Calculated properties

Crystal, Space group, System, Method, Calculated band-gap energy [eV]
monoclinic Ag3Cl5Fr2, "C2/m, #12", fixed Fr2Na3Cl5 cell, DD-r²SCANH, 5.12